Computed values

polar HfO2 (Pca2_1, No. 29) with 12.5% Y occupancy of the cation positions, the dopants grouped on adjoining sites and 3.12% of the O positions left empty to compensate, stress-free Hf28Y4O62 supercell, lowest-barrier unconstrained polarization reversal pathway found in 32 f.u.
functional: r2SCAN
remark: not checked against measurements
ΔE_sw (switching barrier): 26.4 meV per formula unit

Ge-substituted Pca2₁ Hf0.75Zr0.25O2, 6.25% of cation sites, zero stress, one Hf23Zr7Ge2O64 SQS supercell, coherent switching path through the t-phase
functional: PBEsol
remark: not checked against measurements
ΔE_sw (switching barrier): 37.5 meV per formula unit
ΔE(reversed − initial), same dopant site occupancy: 7.4 meV per formula unit
spontaneous polarisation along c, taken as half the switched charge: 46.1 μC/cm2

polar orthorhombic (Pca21) ZrO2 with uncompensated vacancies on 1.56% of the O sites, (001) film at +2% biaxial strain, Zr32O63 cell, uniform polarization reversal through the tetragonal structure
functional: r²SCAN+rVV10
remark: not checked against measurements
ΔE_sw (switching barrier): 41.0 meV per formula unit
ΔE(reversed − initial), same dopant site occupancy: 0.1 meV per formula unit
spontaneous polarisation along c, taken as half the switched charge: 47.1 μC/cm2

polar orthorhombic (Pca21) HfO2 with Gd on 6.25% of the cation sites and F on 3.12% of the anion sites, zero stress, one Hf30Gd2O62F2 SQS supercell, coherent switching path through the t-phase
functional: LDA
remark: not checked against measurements; the tetragonal structure is distorted
ΔE_sw (switching barrier): 68.0 meV per formula unit
ΔE(reversed − initial), same dopant site occupancy: 5.3 meV per formula unit
spontaneous polarisation along c, taken as half the switched charge: 52.5 μC/cm2